Calculations on tetragonal BaMnP2Rh in I-4m2 with PBEsol yield a lattice constant a of 3.913 Å and a lattice constant c of 12.09 Å.
With HSE06, we obtain for a cadmium substitutional on tin in hexagonal La3Sn3Y2 in P6_3/mcm (1-in-12 replacement) a DOS near E_F (about ±0.4 eV) of 0.743 states/eV per atom.
With HSE06, we obtain for monoclinic InScSe3Zn in P2_1/m a theoretical smallest direct gap of 2.070 eV and a harmonic average of the effective mass of holes over crystal directions of 0.552 m0.
With r²SCAN+D3(BJ)-ATM, we obtain for a neutral vacancy on the selenium sublattice (site 1 of 2) in trigonal Cd5MgSe2Te4 in P3m1 (periodic cell with 36 atoms) a theoretical widest band gap in the vicinity of the Fermi level of 1.081 eV and a theoretical E_gap (HOMO-LUMO) of 1.081 eV.
Calculations on a neutral Ta vacancy in Ti2TaNbC3 in R3m (28-atom cell) with r²SCAN+SOC yield a DOS near E_F (about ±0.4 eV) of 0.486 states/eV per atom.
Calculations on the (110) surface plane of L10 RhV (slab thickness = 21.0 Å) with vdW-DF (remark: doubtful: it includes the strain energy of another functional's geometry) yield a surface energy per unit area of 2.4 J/m².
Calculations on a hafnium substitutional on chromium in L12-ordered CrPt3 (1-in-8 replacement) with PBEsol yield a substitution energy of -3.1 eV.
Calculations on orthorhombic BSe in Fmm2 with LDA (remark: doubtful: it includes the strain energy of another functional's geometry) yield an E_f of -0.1 eV atom⁻¹.
Calculations on Ag7Al in I4/mmm with PBEsol yield an E_f of -0.1 eV atom⁻¹.
Calculations on a neutral Hf-on-Sr antisite in SrHfO3 in R-3c (40-atom cell, from the pure elements) with PBEsol yield a defect formation enthalpy ΔH_f of 4.5 eV.
Calculations on trigonal AsS2 in P-3m1 with PBEsol+D3(BJ) yield a cell volume per atom of 18 Å³/atom.
With HSE06, we obtain for Pb substituting for As in ScPd4As2 in P42/mnm (1 in 8) a substitution energy of 1.1 eV.
Calculations on a neutral vacancy on the molybdenum sublattice in tetragonal AlMoPd6 in P4/mmm (periodic cell with 32 atoms) with PBEsol yield an avg. 1NN radial relaxation around the defect (+ outward, − inward) of 0.019 Å and a max. displacement of host atoms of 0.057 Å.
Calculations on a (100) surface slab of Ni2Si (~8 Å thick) with PBEsol+SOC yield a DOS near E_F (about ±0.2 eV) of 0.391 states/eV per atom.
Calculations on a lithium substitutional on magnesium (13-fold site) in monoclinic CuInMg4 in C2/c (1-in-16 replacement) with optB88-vdW (remark: doubtful: it includes the strain energy of another functional's geometry) yield a substitution energy of -0.2 eV.
With vdW-DF2, we obtain for neutral antisite tantalum on the aluminum sublattice (site 2 of 4) in orthorhombic Al4Pt2TaTi in Pmm2 (periodic cell with 32 atoms) a DOS near E_F (about ±0.4 eV) of 0.669 states/eV per atom.
With r2SCAN, we obtain for tetragonal Cu6LaSi2 in P4/mmm a DOS near E_F (about ±0.4 eV) of 0.349 states/eV per atom.
With MACE-MPA-0 (machine-learned potential), we obtain for neutral antisite beryllium on the molybdenum sublattice in tetragonal Be12Mo in I4/mmm (52-atom cell, Mo-rich growth conditions) a defect formation enthalpy ΔH_f of 3.0 eV.
With HSE06, we obtain for the (010) surface plane of monoclinic Al2GaN3 in Cc (slab thickness = 14.1 Å) an average nearest-neighbor distance of 1.867 Å, a film thickness measured between the outermost atomic centers of 12.43 Å and a min. internuclear distance of 1.779 Å.
With r2SCAN, we obtain for an antimony substitutional on tin in monoclinic In2Se4SnY in P2/m (1-in-4 replacement) a substitution energy of 0.4 eV.
With LDA, we obtain for orthorhombic MoS8Ta2W in Pmm2 a cell volume per atom of 18 Å³/atom.
Calculations on orthorhombic Rh2W in Fmmm with r²SCAN+SOC yield a DOS near E_F (about ±0.4 eV) of 0.746 states/eV per atom.
With HSE06, we obtain for a neutral vacancy on the tellurium sublattice (site 5 of 6) in monoclinic Cd2HgMg3Te6 in Cm (periodic cell with 36 atoms) a theoretical widest band gap in the vicinity of the Fermi level of 2.077 eV and a theoretical E_gap (HOMO-LUMO) of 2.077 eV.
Calculations on a neutral Si-on-Sn antisite (site 4 of 6) in Sn6GeSi3 in P1 (30-atom cell, from the pure elements) with MACE-MPA-0 (machine-learned potential) yield a defect formation enthalpy ΔH_f of 0.1 eV.
With TM, we obtain for the (11-20) surface plane of rhombohedral NaS2Zr in R-3m (slab thickness = 7.2 Å) a work function Φ of 3.5 eV.
Calculations on the (10-10) surface of Zr2N in P-3m1 (5.6 Å film) with LDA (remark: doubtful: it includes the strain energy of another functional's geometry) yield a surface energy per unit area of 2.6 J/m².
Calculations on Cl substituting for S (site 2 of 2) in In5GaSe4S2 in P3m1 (1 in 6) with r²SCAN+D3(BJ) yield a substitution energy of 0.9 eV.
Calculations on the (010) surface of Pb4SnSSe4 in C2/m (8.5 Å film) with optB88-vdW yield an ionization potential (IP) of 4.6 eV.
With rMS-RPBEl, we obtain for the (10-10) surface plane of hexagonal AlSiY in P-62m (slab thickness = 18.1 Å) (remark: doubtful: it includes the strain energy of another functional's geometry) a surface energy per unit area of 1.1 J/m².
With r2SCAN, we obtain for the (100) surface of Ir3Zn in I4/mmm (9.6 Å film) an average nearest-neighbor distance of 2.638 Å, a film thickness measured between the outermost atomic centers of 7.900 Å and a min. internuclear distance of 2.597 Å.
Calculations on a (11-20) surface slab of Cl2HRb3 (thickness ≈ 9 Å, indexed as {110} in the underlying cubic cell, Tl substituted for the outermost Rb) with GAM yield an ionization potential (IP) of 4.0 eV.
With PBE0, we obtain for triclinic AlGaLi2Se3Te in P1 (remark: doubtful: it includes the strain energy of another functional's geometry) an energy relative to the composition-weighted average of Li2AlGaTe4 and Li2AlGaSe4 in their Pc forms of 10.43 meV per atom.